{"formula": "Pd3PtAu12", "sg": "No. 123", "xc": "r²SCAN", "absorption of a small sphere in water (400 to 700 nm) [μm²/μm³]": 19, "absorption of a small sphere in water (700 to 1350 nm) [μm²/μm³]": 5.6}
{"formula": "Sc2InP", "sg": "R-3m", "xc": "r²SCAN", "absorption of a small sphere in water (400 to 700 nm) [μm²/μm³]": 14, "absorption of a small sphere in water (700 to 1350 nm) [μm²/μm³]": 6.8}
{"formula": "Sr2MgNi2", "sg": "Immm", "xc": "r²SCAN", "absorption of a small sphere in water (400 to 700 nm) [μm²/μm³]": 20, "absorption of a small sphere in water (700 to 1350 nm) [μm²/μm³]": 7.0}
{"formula": "La2Mg3Ag2", "sg": "No. 12", "xc": "r²SCAN", "absorption of a small sphere in water (400 to 700 nm) [μm²/μm³]": 25, "absorption of a small sphere in water (700 to 1350 nm) [μm²/μm³]": 4.7}
{"formula": "VW4Al", "sg": "No. 12", "xc": "r²SCAN", "absorption of a small sphere in water (400 to 700 nm) [μm²/μm³]": 8.9, "absorption of a small sphere in water (700 to 1350 nm) [μm²/μm³]": 3.8}
{"formula": "CaAu6Sb2", "sg": "No. 12", "xc": "r²SCAN", "absorption of a small sphere in water (400 to 700 nm) [μm²/μm³]": 16, "absorption of a small sphere in water (700 to 1350 nm) [μm²/μm³]": 4.6}
{"formula": "Mg2Pt3Zn", "sg": "No. 65", "xc": "r²SCAN", "absorption of a small sphere in water (400 to 700 nm) [μm²/μm³]": 19, "absorption of a small sphere in water (700 to 1350 nm) [μm²/μm³]": 5.3}
{"formula": "Ta6Nb5Pt", "sg": "Immm", "xc": "r²SCAN", "absorption of a small sphere in water (400 to 700 nm) [μm²/μm³]": 14, "absorption of a small sphere in water (700 to 1350 nm) [μm²/μm³]": 3.7}